First-principles data

crystal; symmetry; case; method; remark; result
zinc-blende AlN; -; +2% biaxial (111) strain at constant perpendicular cell length; GGA-PBEsol; -; "elastic strain energy 12.89 meV/atom; mean in-plane normal stress in the tension-positive convention 9.608 GPa"
ordered Ge₀.₂₅Si₀.₇₅; C2; under biaxial strain of -3% in the (001) plane; GGA-PBE; -; "elastic strain energy 20.29 meV/atom; mean in-plane normal stress in the tension-positive convention -4.904 GPa"
BaSr₂Nb₃O₉; P4/mmm; under biaxial strain of +2.4% in the (110) plane; r²SCAN; doubtful; elastic strain energy 13.89 meV/atom
Li₂HCl; R-3m; +3% [1-100] uniaxial strain, lateral dimensions fixed; rev-vdW-DF2; -; "elastic strain energy 2.261 meV/atom; uniaxial stress (tension positive) 1.776 GPa"